MgCoNi2N (P4/mmm) / PBEsol+DMFT / maximum long-time d-shell magnetic moment in the paramagnetic phase: 0.841 μ_B / highest instantaneous on-site magnetic moment of the d electrons: 1.528 μ_B
FeCoZn, (110) surface slab, around 10 Å in thickness / PBEsol+DMFT / maximum long-time d-shell magnetic moment in the paramagnetic phase: 2.325 μ_B / highest instantaneous on-site magnetic moment of the d electrons: 2.595 μ_B
NiGaAlO4 (Imma) / PBEsol+DMFT (remark: not the ground state) / maximum long-time d-shell magnetic moment in the paramagnetic phase: 1.861 μ_B / highest instantaneous on-site magnetic moment of the d electrons: 1.897 μ_B
SrCo3B2 (P6/mmm) / PBEsol+DMFT / maximum long-time d-shell magnetic moment in the paramagnetic phase: 0.158 μ_B / highest instantaneous on-site magnetic moment of the d electrons: 1.381 μ_B
(100)-oriented tetragonal chromium monoboride surface, 5.8-Å-thick slab / PBEsol+DMFT / maximum long-time d-shell magnetic moment in the paramagnetic phase: 2.145 μ_B / highest instantaneous on-site magnetic moment of the d electrons: 2.835 μ_B
MnWO4 (Cmcm), neutral Mn interstitial, 36-atom cell / PBEsol+DMFT (remark: not the ground state) / maximum long-time d-shell magnetic moment in the paramagnetic phase: 4.838 μ_B / highest instantaneous on-site magnetic moment of the d electrons: 4.855 μ_B
TiW4CN4 (Amm2), neutral carbon monovacancy, supercell size: 50 atoms / PBEsol+DMFT / maximum long-time d-shell magnetic moment in the paramagnetic phase: 0.051 μ_B / highest instantaneous on-site magnetic moment of the d electrons: 1.454 μ_B
Zn2VO4 (Imma), aluminum on the zinc site (6-fold site), on 1 of 8 sublattice sites / PBEsol+DMFT / maximum long-time d-shell magnetic moment in the paramagnetic phase: 1.135 μ_B / highest instantaneous on-site magnetic moment of the d electrons: 1.668 μ_B
KNiRhCl6 (P312), neutral krypton interstitial defect, supercell size: 27 atoms / PBEsol+DMFT / maximum long-time d-shell magnetic moment in the paramagnetic phase: 1.880 μ_B / highest instantaneous on-site magnetic moment of the d electrons: 1.914 μ_B
Mn2Co5RhAl8 (I4/mmm) / PBEsol+DMFT / maximum long-time d-shell magnetic moment in the paramagnetic phase: 1.990 μ_B / highest instantaneous on-site magnetic moment of the d electrons: 2.588 μ_B
(001)-oriented VCr2 surface (I4/mmm), 8.6-Å-thick slab / PBEsol+DMFT / maximum long-time d-shell magnetic moment in the paramagnetic phase: 2.204 μ_B / highest instantaneous on-site magnetic moment of the d electrons: 2.951 μ_B
α-magnesium sesquicarbide, manganese on the magnesium site, on 1 of 16 sublattice sites / PBEsol+DMFT / maximum long-time d-shell magnetic moment in the paramagnetic phase: 4.599 μ_B / highest instantaneous on-site magnetic moment of the d electrons: 4.646 μ_B
TaV5Rh2 (P-4m2), neutral antisite rhodium on the vanadium sublattice (site 1 of 2), supercell size: 32 atoms / PBEsol+DMFT / maximum long-time d-shell magnetic moment in the paramagnetic phase: 0.432 μ_B / highest instantaneous on-site magnetic moment of the d electrons: 1.913 μ_B
(100)-oriented Cs2CuMnCl6 surface (I4/mmm), 7.2-Å-thick slab / PBEsol+DMFT / maximum long-time d-shell magnetic moment in the paramagnetic phase: 4.114 μ_B / highest instantaneous on-site magnetic moment of the d electrons: 4.191 μ_B
RuNi5 (Pmmn) / PBEsol+DMFT / maximum long-time d-shell magnetic moment in the paramagnetic phase: 0.432 μ_B / highest instantaneous on-site magnetic moment of the d electrons: 1.588 μ_B / ratio of the quasiparticle effective mass to the band mass: 1.788
BeV2O6 (C2) / PBEsol+DMFT / maximum long-time d-shell magnetic moment in the paramagnetic phase: 0.000 μ_B / highest instantaneous on-site magnetic moment of the d electrons: 1.464 μ_B